| crystal | case | theory | remark | on-site IFC of Ga (softest axis) [eV/Å²] | middle eigenvalue of the on-site force-constant matrix of Ga [eV/Å²] | largest eigenvalue of the on-site force-constant matrix of Ga [eV/Å²] |
|---|---|---|---|---|---|---|
| β-silicon nitride | substitutional gallium impurity at the silicon site, neutral charge state with 1 unpaired electron | hybrid DFT (HSE06) | its small supercell probably lowers the symmetry | 15.5 | 25.7 | 30.2 |